Simulation summary

Na2KCsSe2 (P21/m, no. 11) by hybrid DFT (HSE06) → ΔE_f -1.20 eV per atom